* gaseous Hf(NH2)(NMe2)3⁺, doublet, cation of: amidotris(dimethylamido)hafnium: ωB97X-D3(BJ) length of the shortest bond between central Hf and ligand N 2.002 angstrom, center-to-ligand d_max(Hf–N) 2.239 angstrom, smallest angle between two Hf–N bonds at the same Hf atom 98 degrees, widest angle at hafnium between two Hf–N bonds 118 degrees
* gaseous Hf(NH2)2(NMe2)2: PBE0-D3(BJ) shortest Hf-N distance, centre to ligand 2.031 angstrom, longest Hf–N coordination distance at the Hf center 2.038 angstrom, intrinsic atomic orbital charge on the central Hf 1.42 e, Bader charge of the central Hf atom 2.48 e
* gaseous Hf(NMe2)4⁻, doublet, anion of: tetrakis(dimethylamido)hafnium (TDMAH): ωB97X-D3(BJ) (remark: the ion is at best metastable) length of the shortest bond between central Hf and ligand N 2.104 angstrom, center-to-ligand d_max(Hf–N) 2.132 angstrom, smallest angle between two Hf–N bonds at the same Hf atom 95 degrees, widest angle at hafnium between two Hf–N bonds 160 degrees
* gaseous Hf(NEtMe)4⁻, doublet, anion of: tetrakis(ethylmethylamido)hafnium (TEMAH): ωB97X-D3(BJ) (remark: more diffuse functions might bind the anion more; the ion is at best metastable) length of the shortest bond between central Hf and ligand N 2.114 angstrom, center-to-ligand d_max(Hf–N) 2.142 angstrom, smallest angle between two Hf–N bonds at the same Hf atom 96 degrees, widest angle at hafnium between two Hf–N bonds 137 degrees
* gaseous Hf(NHMe)(NMe2)3: PBE0-D3(BJ) shortest Hf-N distance, centre to ligand 2.031 angstrom, longest Hf–N coordination distance at the Hf center 2.042 angstrom, intrinsic atomic orbital charge on the central Hf 1.38 e, Bader charge of the central Hf atom 2.45 e
* gaseous Hf(NHEt)(NMe2)3: PBE0-D3(BJ) shortest Hf-N distance, centre to ligand 2.037 angstrom, longest Hf–N coordination distance at the Hf center 2.044 angstrom, intrinsic atomic orbital charge on the central Hf 1.38 e, Bader charge of the central Hf atom 2.45 e
* gaseous Hf(NH2)2(NMe2), name: diamido(dimethylamido)hafnium: ωB97X-D3(BJ) length of the shortest bond between central Hf and ligand N 2.030 angstrom, center-to-ligand d_max(Hf–N) 2.047 angstrom, θ(N–Hf–N) 120 degrees